Calculated properties

compound  case  method  top of the slab's occupied states referenced to vacuum after the step once any gaseous product has left [eV]  post-reaction slab LUMO (vs. vacuum, any volatile product removed) [eV]  difference in surface-normal dipole per cell, reacted surface without any gaseous product minus the step's starting surface (positive towards the vacuum) [e Å]
α-cristobalite SiO2(101) with 4.9 single silanols per nm²  reaction O-WF5* + Me2NNH2 → O-WF4(NHNMe2)* + HF (co-reactant's ligand exchange; following O-H* + WF6 → O-WF5* + HF; the grafted W is bonded to one O of the surface), 1.63 nm² cell  r2SCAN+rVV10  -7.21  -4.06  0.70